Computed values

Within DFT-r2SCAN, Mg$_2$Hg$_6$S$_5$Se$_3$ in P3m1, trigonal (+1.2% equibiaxial strain in (11$\bar{2}$0)) is found to have a volume of 26.8 Å3/atom.